DFT results

At the r2SCAN + spin-orbit coupling level, electrons as charge carriers in NaBC6H3F5 (P21) shows a S at carrier concentration 1e+21 cm⁻³ and T = 600 K of -25 μV/K.
According to r2SCAN + spin-orbit coupling, hole transport in ZnTe (zinc telluride) (P6422) (remark: The undoped crystal's own electrons and holes change the coefficient by 10 μV/K or more up to 10¹⁸ per cm³ at 900 K, and the second set's often at heavier doping and lower temperature too. Those values hang on the gap, and on giving electrons and holes the same relaxation time. r2SCAN usually makes a gap too narrow. HSE06 gives these bands a gap of 1.28 eV) has a S at carrier concentration 1e+21 cm⁻³ and T = 600 K of 40 μV/K.
According to HSE06 + spin-orbit coupling, hole transport in Bi4As2S3 (P-3m1) has a S at carrier concentration 1e+21 cm⁻³ and T = 600 K of 95 μV/K.
At the r2SCAN + spin-orbit coupling level, holes in 19H-SiC (P3m1) shows a S at carrier concentration 1e+18 cm⁻³ and T = 600 K of 702 μV/K, a S at carrier concentration 1e+19 cm⁻³ and T = 600 K of 504 μV/K, a S at carrier concentration 1e+20 cm⁻³ and T = 600 K of 307 μV/K and a S at carrier concentration 1e+21 cm⁻³ and T = 600 K of 125 μV/K.
At the HSE06 + spin-orbit coupling level, electrons as charge carriers in half-Heusler VRuSb shows a S at carrier concentration 1e+18 cm⁻³ and T = 600 K of -734 μV/K, a S at carrier concentration 1e+19 cm⁻³ and T = 600 K of -536 μV/K, a S at carrier concentration 1e+20 cm⁻³ and T = 600 K of -340 μV/K and a S at carrier concentration 1e+21 cm⁻³ and T = 600 K of -164 μV/K.
At the HSE06 + spin-orbit coupling level, hole transport in thallium mercury chloride (TlHg5Cl11) (C2/m) shows a S at carrier concentration 1e+21 cm⁻³ and T = 600 K of 67 μV/K.